Calculated properties

Crystal, Symmetry, Case, Functional, Remark, Result
GaHf5, Cmmm, -, r2SCAN, -, lattice constant a 4.342 Å; b 13.29 Å; length of lattice vector c 4.313 Å
Bi2SrS4, Cmcm, "substitutional O on the S site (O_S) (next to 4 Bi), sublattice concentration 1/16", r2SCAN, doubtful: the cell's symmetry or starting geometry may have kept it from a lower structure, "lattice constant a 4.022 Å; b 13.18 Å; length of lattice vector c 13.74 Å; ⟨d_NN⟩ (dopant site, 4-fold coordination) 2.631 Å; relative variation of the volume per atom -1.400 %"